Within DFT (r2SCAN), chromium in an interstitial position (Cr(i)) in c-In2O3 (lowest-energy structure on the migration pathway) (remark: depends on the cell's size; a rival form or path lies close; the supercell may bias an open shell's anisotropy; not checked against measurements) is found to have a lowest eigenvalue of the elastic dipole tensor in charge state +3, with the Fermi level at the VBM (positive for lattice expansion) of 8.9 eV, a P_2 (principal elastic dipole components ordered P_1 ≤ P_2 ≤ P_3, positive = expansive), q = +3, E_F = E_VBM of 8.9 eV and a P_max(q = +3, E_F = E_VBM), largest eigenvalue of the elastic dipole tensor (positive = expansion) of 15.2 eV.
a free-standing rutile (P42/mnm) TiO2(110) slab with 6 cation layers (2×1 cell, bare, 1 Sr on Ti sites and 1 O vacancy per 38 Å² cell, dopants in the outermost cation layer) was studied in r²SCAN+rVV10 (remark: not checked against measurements), where its mean change on doping in the bond vectors of cation layer 1, counted from the face near the dopants equals 1.15 Å, its mean change on doping in the bond vectors of cation layer 2, counted from the face near the dopants equals 0.16 Å, its mean change on doping in the bond vectors of cation layer 3, counted from the face near the dopants equals 0.07 Å, its mean change on doping in the bond vectors of cation layer 4, counted from the face near the dopants equals 0.03 Å, its mean change on doping in the bond vectors of cation layer 5, counted from the face near the dopants equals 0.01 Å and its mean change on doping in the bond vectors of cation layer 6, counted from the face near the dopants equals 0.01 Å.
Within RPBE//r²SCAN+rVV10, the ligand transfer F* + SnCl4 → Cl* + SnFCl3, which hands Cl to a top Si atom (originally bonded to 3 O and 1 F) on (101) surface of α-cristobalite SiO2 with 4.9 F/nm² (1.63 nm² surface cell) (remark: r2SCAN+rVV10 missed its lab check on barriers) is found to have an E(TS) − E(adsorbed state) of 2.02 eV, an apparent activation barrier relative to the separated reactants of 2.26 eV, a barrier for the reverse step, starting from the adsorbed products of 1.16 eV and an overall barrier height with desorption, max(E_j − E_i) for state j after state i of 2.26 eV.
Within PBEsol on HSE06 geometries, the calcium-niobium pair (Ca(Hf)–Nb(Hf)) in baddeleyite-type HfO2 (charge 0, spin 1/2, about C1 symmetry, nucleus: Hf with 7 O at 2.04 to 2.20 Å, 2.09 Å from the atom with the most spin) (remark: this charge is never the stable one; the isotropic part lacks core polarization) is found to have an A_iso(¹⁷⁷Hf) of -16.5 MHz and an axial part (A∥ − A_iso)/2 of the ¹⁷⁷Hf hyperfine tensor of -0.44 MHz.
Within PBEsol on HSE06 geometries, Hf on Ga's site next to interstitial O in beta-Ga2O3 (C2/m) (charge 0, spin 1/2, on the Ga site with 6 O at a mean 2.00 Å, about C1 symmetry) (remark: this charge is never the stable one) is found to have a net unpaired spin on all gallium atoms combined of -0.01 electrons, a net unpaired spin on all hafnium atoms combined of -0.01 electrons and a net unpaired spin on all oxygen atoms combined of 1.02 electrons.
Within DFT (LDA), polar orthorhombic (Pca21) HfO2 with Sc on 12.5% of the cation sites and Mo on 6.25% of the cation sites (fully relaxed, one Hf26Sc4Mo2O64 SQS, uniform switching through the tetragonal P4_2/nmc structure) (remark: the same calculation in r2SCAN+rVV10 missed its lab check; the tetragonal structure is distorted; real films switch at far lower fields) is found to have an intrinsic switching field from the maximum slope of the energy path, forward of 15.9 MV/cm and an intrinsic switching field from the maximum slope of the energy path, backward of 14.1 MV/cm.
The reaction CuCl(PMe3)* + H* (on O) → Cu vacancy holding 1 H + CuCl(PMe3)(g) at a top Cu atom (originally bonded to 1 O) on bare Cu2O(111) (1.24 nm² cell) was studied in RPBE//r²SCAN+rVV10 (remark: not checked against measurements; a state may be metastable; its electronic state is in doubt), where its etch product desorption energy equals 1.16 eV.
The reaction O-H* + O-AlBr2* → (O)2AlBr* + HBr (later ligand exchange; following O-H* + AlBr3 → O-AlBr2* + HBr; the grafted Al is bonded to one O and two OH of the surface) on hydroxylated α-Al2O3(0001) surface (15.3 bridging OH nm⁻²) (1.37 nm² surface cell) was studied in r²SCAN+rVV10, where its zero-point correction to the activation barrier equals -0.12 eV and its zero-point vibrational contribution to the energy of reaction to the separated products equals -0.16 eV.
Within r²SCAN+rVV10, the band of the antisymmetric C-H stretch of CH3 bonded to Ga (2 modes per cell) at the reacting site after the step O-GaMe2* + H2O → O-GaMe(OH)* + CH4 (earlier: GaMe3 binds at O-H and loses Me as CH4) on amorphous InGaZnO4 surface carrying 6.9 × 10¹⁴ OH/cm² (cell area 1.2 nm²) (remark: not checked against measurements; one small patch, and a learned potential made the glass; the product may have lower forms) is found to have an IR band intensity per simulation cell (electric field along the surface normal) of 0.3 km/mol.
GeO2/Ge(001) interface with a nearby oxygen vacancy (within a-GeO2, 0.9 Å beyond interface 2, first shell of 2 Ge) was studied in hybrid DFT (HSE06) (remark: one site in one model; one charge is only metastable; this method missed its lab check), where its +2/+1 trap level above the germanium valence band edge equals -0.11 eV, its separation of the Ge conduction-band bottom from the +2/+1 charge-state transition level, E_CBM − ε equals 0.78 eV, its thermodynamic transition level ε(+2/+1) relative to the valence band maximum of amorphous GeO2 equals 3.08 eV, its E_c − E(+2/+1), amorphous GeO2 equals 2.10 eV, its +2/0 trap level above the germanium valence band edge equals -0.91 eV and its separation of the Ge conduction-band bottom from the +2/0 charge-state transition level, E_CBM − ε equals 1.58 eV.
A Co atom (in C2HCoO2; bonded to H and 2 C, and to 3 Si of the surface) of the adsorbed product of the step Si-H* + CoCp(CO)2 → Si-Co(CO)2* + CpH on Si(100)-(2×1), with one H on each dimer atom (coverage 0.85 per nm²) was studied in PBEsol ΔSCF on r²SCAN+rVV10 geometries (remark: its lab check passed, but had no case like this; its calibration, in a metal, may not carry over; the product may have lower forms; less sure for a transition metal in a compound), where its Co 2p3/2 core-level binding energy (CLBE, from the surface's pre-adsorption vacuum level, aligned to one measured peak) equals 784.14 eV.
An ordered monolayer of the carboxylic acid C5H10O2 (R-COOH → RCOO* + ½ H2, R = butyl) on bare Cu(110) surface (2-molecule cell, 4.46 molecules/nm²) was studied in rev-vdW-DF2 (remark: this kind of calculation missed its lab check; such tilts were far too large), where its average tail tilt angle from the surface normal equals 43 °.